Simulation summary

Calculations on the recoil ejection of SiF3 from the surface of Si(111), with one H on each top Si atom, then modified (added HF: 2.6 per nm²) (kick along the outward normal to the group SiF3 as a whole, which has 1 Si-Si bond to the surface and whose Si lies 0.65 Å below the highest atom, 1.15 nm² cell at 0 K) with RPBE on r²SCAN geometries (remark: the same calculation in r2SCAN missed its lab check on differences between elements' cohesive energies) yield an unrelaxed removal energy of neutral SiF3 (all atoms fixed) of 2.88 eV.